| compound | symmetry | functional | electron band mass [m0] |
|---|---|---|---|
| CaCr(CO3)2 | #2 | r2SCAN+U | 6.00 |
| K3Er2TmO6 | #12 | r2SCAN meta-GGA | 0.66 |
| CrMoO4 | I41md | r2SCAN+U | 2.10 |
| CsFeI3 | #15 | r2SCAN+U+rVV10 | 4.50 |
| GdAuO3 | #57 | r2SCAN meta-GGA | 2.80 |
| Ca2MnGeO6 | #14 | r2SCAN+U | 1.20 |
| BaAgZnF7 | P21/c | r2SCAN meta-GGA | 19.00 |
| FrNpS2 | P63/mmc | r2SCAN+rVV10 | 0.49 |
| Rb2TlCl3 | #71 | r2SCAN+rVV10 | 0.78 |
| Ca2CuFeO3Se | #129 | r2SCAN meta-GGA | 14.00 |
| Li3Pm2DyTe6 | #12 | r2SCAN+rVV10 | 0.39 |
| C10H8N2S2 | C2221 | r2SCAN+rVV10 | 4.20 |
| SrThV2O8 | #119 | r2SCAN meta-GGA | 1.40 |
| BaGa2O4 | C2 | r2SCAN meta-GGA | 0.42 |
| VF5 | #19 | r2SCAN+rVV10 | 16.00 |
| SnRuTe | #14 | r2SCAN meta-GGA | 0.82 |
| Sr2CeCrO6 | P21/c | r2SCAN+U | 13.00 |
| MgGaBi | #216 | r2SCAN+rVV10 | 0.15 |
| C25H20N2O8 | #1 | r2SCAN+rVV10 | 8.30 |
| NaPuSn2Br8 | #2 | r2SCAN+rVV10 | 11.00 |
| NaCrTiS4 | #8 | r2SCAN meta-GGA | 0.91 |
| LiZrNiAl | #216 | r2SCAN meta-GGA | 1.10 |
| Rb2SnI2Br4 | #87 | r2SCAN+rVV10 | 0.43 |
| Li2NiNpO6 | #1 | r2SCAN+U | 3.90 |